Calculated properties

Compound	Symmetry	Case	Theory	⟨dNN⟩ [Å]	Mean distance between the molybdenum site and the 6 closest atoms [Å]
rhombohedral MoTiCN	R3m	at the lattice parameters of TiZrCN	r²SCAN	2.200	2.262